Calculations on Pd8In2P (space group Immm) with DFT-r2SCAN yield an optical absorption per unit volume of a small spherical particle in water between 400 and 700 nm of 21 μm²/μm³ and an optical absorption per unit volume of a small spherical particle in water between 700 and 1350 nm of 5.1 μm²/μm³.

With DFT-r2SCAN, we obtain for PaPd6In (space group P4/mmm, #123) an optical absorption per unit volume of a small spherical particle in water between 400 and 700 nm of 10 μm²/μm³ and an optical absorption per unit volume of a small spherical particle in water between 700 and 1350 nm of 2.7 μm²/μm³.

Calculations on ordered Hf0.5Zr0.5Ga (space group I4_1md, #109) with DFT-r2SCAN yield an optical absorption per unit volume of a small spherical particle in water between 400 and 700 nm of 17 μm²/μm³ and an optical absorption per unit volume of a small spherical particle in water between 700 and 1350 nm of 5.8 μm²/μm³.

With DFT-r2SCAN, we obtain for LaPtGe (space group Imm2, #44) an optical absorption per unit volume of a small spherical particle in water between 400 and 700 nm of 12 μm²/μm³ and an optical absorption per unit volume of a small spherical particle in water between 700 and 1350 nm of 5.4 μm²/μm³.

With DFT-r2SCAN, we obtain for LaMg2Au4In (space group R-3m, #166) an optical absorption per unit volume of a small spherical particle in water between 400 and 700 nm of 17 μm²/μm³ and an optical absorption per unit volume of a small spherical particle in water between 700 and 1350 nm of 4.9 μm²/μm³.

Calculations on Hf4Ni3Cu (space group Pmm2, #25) with DFT-r2SCAN yield an optical absorption per unit volume of a small spherical particle in water between 400 and 700 nm of 16 μm²/μm³ and an optical absorption per unit volume of a small spherical particle in water between 700 and 1350 nm of 5.1 μm²/μm³.

With DFT-r2SCAN, we obtain for Hf5ZnSn3 (space group P6_3/mcm, #193) an optical absorption per unit volume of a small spherical particle in water between 400 and 700 nm of 14 μm²/μm³ and an optical absorption per unit volume of a small spherical particle in water between 700 and 1350 nm of 5.8 μm²/μm³.

Calculations on Ca2PdPt2 (space group C2/c, #15) with DFT-r2SCAN yield an optical absorption per unit volume of a small spherical particle in water between 400 and 700 nm of 19 μm²/μm³ and an optical absorption per unit volume of a small spherical particle in water between 700 and 1350 nm of 6.7 μm²/μm³.

Calculations on Sr2CaPd4Ga3 (space group P-4m2, #115) with DFT-r2SCAN yield an optical absorption per unit volume of a small spherical particle in water between 400 and 700 nm of 29 μm²/μm³ and an optical absorption per unit volume of a small spherical particle in water between 700 and 1350 nm of 6.4 μm²/μm³.

Calculations on V6CoGa (space group Pm-3, #200) with DFT-r2SCAN yield an optical absorption per unit volume of a small spherical particle in water between 400 and 700 nm of 11 μm²/μm³ and an optical absorption per unit volume of a small spherical particle in water between 700 and 1350 nm of 2.7 μm²/μm³.

Calculations on BaNiZn3 (space group Pm-3m, #221) with DFT-r2SCAN yield an optical absorption per unit volume of a small spherical particle in water between 400 and 700 nm of 14 μm²/μm³ and an optical absorption per unit volume of a small spherical particle in water between 700 and 1350 nm of 7.3 μm²/μm³.

Calculations on BaCaPd4In2 (space group P-6m2, #187) with DFT-r2SCAN yield an optical absorption per unit volume of a small spherical particle in water between 400 and 700 nm of 31 μm²/μm³ and an optical absorption per unit volume of a small spherical particle in water between 700 and 1350 nm of 6.3 μm²/μm³.

Calculations on Zr3AlN (space group Cmcm, #63) with DFT-r2SCAN yield an optical absorption per unit volume of a small spherical particle in water between 400 and 700 nm of 16 μm²/μm³ and an optical absorption per unit volume of a small spherical particle in water between 700 and 1350 nm of 6.1 μm²/μm³.

With DFT-r2SCAN, we obtain for Mn2NbSi (space group Fm-3m) an optical absorption per unit volume of a small spherical particle in water between 400 and 700 nm of 9.7 μm²/μm³ and an optical absorption per unit volume of a small spherical particle in water between 700 and 1350 nm of 5.2 μm²/μm³.

Calculations on SrScGa4 (space group P6/mmm, #191) with DFT-r2SCAN yield an optical absorption per unit volume of a small spherical particle in water between 400 and 700 nm of 14 μm²/μm³ and an optical absorption per unit volume of a small spherical particle in water between 700 and 1350 nm of 7.3 μm²/μm³.

With DFT-r2SCAN, we obtain for BaYB12 (space group Fm-3m, #225) an optical absorption per unit volume of a small spherical particle in water between 400 and 700 nm of 5.0 μm²/μm³ and an optical absorption per unit volume of a small spherical particle in water between 700 and 1350 nm of 21 μm²/μm³.